Crystal, Symmetry, Case, Functional, Remark, Substitution energy [eV]
Zr3Al2, P42/mnm, "Hf substituting for Zr (site 2 of 3), 1 in 24", SevenNet-l3i5 (machine-learned potential), -, 0.14
YScPd, P31m, "substitutional zinc on the scandium site, 1 of 9 replaced", HSE, -, -0.23
Pb5Cd2Se2Te5, Cm, "substitutional antimony on the tellurium site (site 2 of 5), 1 of 15 replaced", WC, doubtful: it includes the strain energy of another functional's geometry, 1.19
Sc4AgZnGa2, R-3m, "substitutional lanthanum on the scandium site (8-fold site), 1 of 16 replaced", GGA-PBEsol, -, 0.97
ScHf2Pt9, P4/mmm, "substitutional tungsten on the hafnium site, 1 of 8 replaced", GGA-PBEsol, doubtful, 3.64
MnFe3Ni8, F222, "substitutional platinum on the iron site (next to 12 Ni), 1 of 9 replaced", r²SCAN, -, 0.01
InGa6As7, I-4m2, "substitutional antimony on the arsenic site (site 4 of 4), 1 of 35 replaced", HSE, doubtful: it includes the strain energy of another functional's geometry, 0.64
L12 Pd3Sn, Pm-3m, "substitutional chromium on the tin site, 1 of 8 replaced", MS1, doubtful: it includes the strain energy of another functional's geometry, 1.80
Mg4Pt2PdAu, R-3m, "substitutional gallium on the platinum site, 1 of 8 replaced", GGA-PBEsol, -, 1.18
AgCuIn4, Fmmm, "substitutional platinum on the copper site, 1 of 4 replaced", GGA-PBEsol, -, -1.31
SrHf3N4, P6_3/mmc, "substitutional oxygen on the nitrogen site (6-fold site), 1 of 24 replaced", GGA-PBEsol, -, -1.34
cobalt distannide (CoSn2), I4/mcm, "substitutional gallium on the cobalt site, 1 of 8 replaced", LDA, doubtful: it includes the strain energy of another functional's geometry, 1.08
Cu2ZnIn2S5, P1, "substitutional thallium on the indium site (site 1 of 2), 1 of 8 replaced", HSE, -, 1.34
ScFe2SnO6, R3, "substitutional indium on the tin site, 1 of 4 replaced", HSE, doubtful: it includes the strain energy of another functional's geometry, -0.44
Hf3Ge, P1, "substitutional aluminum on the germanium site, 1 of 8 replaced", GGA-PBEsol, -, 1.49
CaSn2O4, Imma, "substitutional antimony on the tin site (6-fold site), 1 of 8 replaced", SCAN+rVV10, doubtful: it includes the strain energy of another functional's geometry, 1.94
Al2S2ClBr, Cm, "substitutional tellurium on the sulfur site (site 2 of 2), 1 of 12 replaced", r2SCAN+D3(BJ), -, 1.49
Mn2AuS4, Fd-3m, "substitutional copper on the gold site, 1 of 4 replaced", PET-OMat-S (machine-learned potential), -, -0.80
PbCd3Se2Te2, Cm, "substitutional chlorine on the selenium site (4-fold site), 1 of 8 replaced", N12, doubtful: it includes the strain energy of another functional's geometry, 0.09
BaLa2O4, Fd-3m, "substitutional neodymium on the lanthanum site, 1 of 8 replaced", GGA-PBEsol, -, 0.16
PbSn3S4, Pm, "Br substituting for S (site 3 of 4), 1 in 16", HSE, doubtful: it includes the strain energy of another functional's geometry, 0.59
InAl3P2Sb2, Cmm2, "substitutional selenium on the antimony site, 1 of 8 replaced", r2SCAN+SOC, doubtful: it includes the strain energy of another functional's geometry, -0.32
Y4CuSeS2, P2/m, "substitutional chlorine on the selenium site, 1 of 4 replaced", GGA-PBEsol, -, 0.62
U3As4, I-43d, "substitutional yttrium on the uranium site, 1 of 12 replaced", GGA-PBEsol, -, -1.40